{"compound": "CaSi2O5", "space_group": "C2/c", "system": "on the lattice of CaGe2O5", "method": "M06", "calculated minimum direct band gap [eV]": 6.600}
{"compound": "Cs3TaSe3Te", "space_group": "Cmc2_1", "method": "r²SCAN", "calculated minimum direct band gap [eV]": 2.390}